Calculated properties

crystal  space group  case  method  remark  result
polar orthorhombic HfO2 (space group Pca2_1) with 6.25% of the cations replaced by Gd and 3.12% of the anions replaced by F  -  stress-free, one quasi-random Hf30Gd2O62F2 cell, uniform polarization reversal with the polar and spacer layers swapping roles  GGA-PBEsol  not checked against measurements; another path to the same state is lower  transition-state energy for polarization switching, relative to the initial polar state 91.7 meV per formula unit
α-cristobalite SiO2(101) with 4.9 single silanols per nm²  -  band of the O-H stretch of hydrogen-bonded OH bonded to Si (one mode per cell) at the reacting site after the step B-O-H* + HfCl4 → B-O-HfCl3* + HCl (earlier: BCl3 binds at O-H and loses Cl as HCl, then H2O replaces the grafted group's Cl with OH, releasing HCl (twice)), 1.6 nm² cell  GGA-PBEsol  not checked against measurements; the product may have lower forms; rough, from few k-points  sum of the two in-plane components of the infrared intensity per cell 1900 km/mol
As adatom on a freestanding 2H-MoS2 monolayer  -  -  HSE06  the same atoms are lower as another defect; not checked against measurements  neutral defect formation energy relative to bulk As 2.66 eV
amorphous In-Ga oxide (In:Ga = 1:5)  -  O atom (bonded to 3 Ga at 1.87 to 1.96 Å), defect-free, quenched sample 6  r²SCAN  such values missed their lab check; a learned potential made the glass  ¹⁷O quadrupolar coupling constant C_Q 4.96 MHz; asymmetry parameter of the nuclear quadrupole interaction 0.10
adsorbate-free Pd (111) facet  -  reacted B2H6 (split into B2H5 (on Pd) and H (on Pd)), coverage 0.95 per nm²  r²SCAN on r²SCAN+rVV10 geometries  other products may be lower  WF after adsorption 5.11 eV
OsAl  Pm-3m  Ag on Al's site, rich limits set by the pure elements or spontaneous vacancies, ignoring other compounds  r²SCAN  not checked against measurements  solution energy of Ag under Os-rich conditions, relative to bulk Ag 2.85 eV; solution energy of Ag under Al-rich conditions, relative to bulk Ag 3.74 eV
InN (10-10) surface, otherwise clean  -  reaction OH* → O* + H* (decomposition of an adsorbed fragment; the group's H moves to a surface N atom that is three or more bonds from its site, and its O atom bonds to a surface In atom that is two bonds from its site) at two bonded surface atoms (In-OH and N-H), 1.61 nm² cell  transition-state theory on RPBE//r²SCAN+rVV10  r2SCAN+rVV10 missed its lab check on barriers  log10 of the rate constant in s⁻¹ at 400 °C 4.8; log10 of the rate constant in s⁻¹ at 550 °C 6.1; log10 of the rate constant in s⁻¹ at 700 °C 7.0
reaction Hf(MeCp)(NH)* → Hf(MeCp)N* + H* on Hf/N-terminated HfN(100)  -  -  rev-vdW-DF2  this method missed its lab check; the barrier may be too low, as DFT didn't follow the whole path  intrinsic activation energy of the surface step, from the adsorbed reactant 1.01 eV
amorphous In-Ga-Zn-O (In:Ga:Zn = 2:3:1)  -  O atom (of a hydroxyl; neighbours Ga at 1.88 Å (which has 4 O), In at 2.15 Å (6 O); H at 0.988 Å; 0.99 Å from the defect) at interstitial H (charge +1; as a hydroxyl; nearest metals Ga at 2.4 Å, In at 2.5 Å, Ga at 2.5 Å, Ga at 2.8 Å and Ga at 3.0 Å)  r²SCAN with a full core hole  such values missed their lab check; a learned potential made the glass; includes a lasting rearrangement of the glass  change in oxygen K-edge X-ray absorption onset energy from that of the same atom without the defect 1.83 eV; O K-edge XANES centroid shift (same atom, with defect minus without) 0.82 eV
reactant complex of the gas-phase reaction Hf(N(CH3)2)3Cp + Si(NH2)4 → Hf(N(CH3)2)2(NH2)Cp + Si(NH2)3(N(CH3)2)  -  singlet; second reactant: a molecular model of an amino group; surface modeled: silicon nitride  PBE0-D3(BJ)//ωB97X-D3(BJ)  not checked against measurements  H − H(separated reactants) at 298 K -29.3 kJ mol⁻¹
gas-phase protolysis Cu(P(CH3)3)Cp + N2H4 → Cu(P(CH3)3)(NH2NH) + CpH  -  -  PBE0-D3(BJ)//ωB97X-D3(BJ)  the same calculation in ωB97M-V missed its lab check on transition metals' reaction enthalpies  enthalpy change of the reaction at 298 K 114.2 kJ mol⁻¹
outward O diffusion at NiSi(010) (Ni/Si termination)  -  axes b < a < c, the most weakly bound atom of an adsorbed layer of 10.4 O atoms/nm² (6 per cell), with the others left on the surface, from its most stable site 2.15 to 4.3 Å deep to that up to 2.15 Å deep  RPBE on rescaled rev-vdW-DF2 geometries  not checked against measurements  E_a (overall, without ZPE) 0.28 eV